Simulation summary

Crystal	Space group	Method	Result
C13H17NO2S	P-1	r2SCAN+rVV10	mean net atomic charge of C from Bader analysis 0.21 e; mean net atomic charge of H from Bader analysis 0.04 e; mean net atomic charge of O from Bader analysis -1.17 e; mean net atomic charge of N from Bader analysis -1.33 e; mean net atomic charge of S from Bader analysis 0.20 e
Ta2BeP	P21/m	r2SCAN	mean net atomic charge of Ta from Bader analysis 0.83 e; mean net atomic charge of Be from Bader analysis 0.67 e; mean net atomic charge of P from Bader analysis -2.33 e
La6Si2AsTe3	C2/m	r2SCAN+rVV10	mean net atomic charge of La from Bader analysis 1.58 e; mean net atomic charge of Si from Bader analysis -1.90 e; mean net atomic charge of As from Bader analysis -1.75 e; mean net atomic charge of Te from Bader analysis -1.32 e
monoclinic Nb4C3N	P2/c	r2SCAN	mean net atomic charge of Nb from Bader analysis 1.84 e; mean net atomic charge of C from Bader analysis -1.88 e; mean net atomic charge of N from Bader analysis -1.74 e
Mg5Rh6Sn	Cmmm	r2SCAN	mean net atomic charge of Mg from Bader analysis 1.59 e; mean net atomic charge of Rh from Bader analysis -1.42 e; mean net atomic charge of Sn from Bader analysis 0.56 e
hexagonal SrRh3Ga2	P6/mmm	r2SCAN	mean net atomic charge of Sr from Bader analysis 1.39 e; mean net atomic charge of Rh from Bader analysis -0.71 e; mean net atomic charge of Ga from Bader analysis 0.36 e
monoclinic Ba2GdCl7	P21/c	r2SCAN+rVV10	mean net atomic charge of Ba from Bader analysis 1.64 e; mean net atomic charge of Gd from Bader analysis 2.12 e; mean net atomic charge of Cl from Bader analysis -0.77 e
orthorhombic MgZn2CrN4	Pmn21	r2SCAN	mean net atomic charge of Mg from Bader analysis 1.71 e; mean net atomic charge of Zn from Bader analysis 1.16 e; mean net atomic charge of Cr from Bader analysis 1.86 e; mean net atomic charge of N from Bader analysis -1.47 e
YBi2O4Te	P4/mmm	r2SCAN	mean net atomic charge of Y from Bader analysis 2.29 e; mean net atomic charge of Bi from Bader analysis 1.78 e; mean net atomic charge of O from Bader analysis -1.32 e; mean net atomic charge of Te from Bader analysis -0.56 e
triclinic Ni7Rh2Pd	P-1	r2SCAN	mean net atomic charge of Ni from Bader analysis 0.11 e; mean net atomic charge of Rh from Bader analysis -0.25 e; mean net atomic charge of Pd from Bader analysis -0.30 e
TiTaMo	C2/m	r2SCAN	mean net atomic charge of Ti from Bader analysis 1.08 e; mean net atomic charge of Ta from Bader analysis -0.07 e; mean net atomic charge of Mo from Bader analysis -1.02 e
monoclinic Mg4W2O9	C2/c	r2SCAN+U	mean net atomic charge of Mg from Bader analysis 1.76 e; mean net atomic charge of W from Bader analysis 2.83 e; mean net atomic charge of O from Bader analysis -1.41 e
monoclinic Ca6O5F	C2/m	r2SCAN	mean net atomic charge of Ca from Bader analysis 1.45 e; mean net atomic charge of O from Bader analysis -1.56 e; mean net atomic charge of F from Bader analysis -0.90 e
rhombohedral Ba3Lu4O9	R32	r2SCAN	mean net atomic charge of Ba from Bader analysis 1.53 e; mean net atomic charge of Lu from Bader analysis 2.13 e; mean net atomic charge of O from Bader analysis -1.46 e
tetragonal Hf3VFe4	P4/mmm	r2SCAN	mean net atomic charge of Hf from Bader analysis 1.25 e; mean net atomic charge of V from Bader analysis 0.78 e; mean net atomic charge of Fe from Bader analysis -1.14 e
orthorhombic Cu5Al	Cmmm	r2SCAN	mean net atomic charge of Cu from Bader analysis -0.33 e; mean net atomic charge of Al from Bader analysis 1.65 e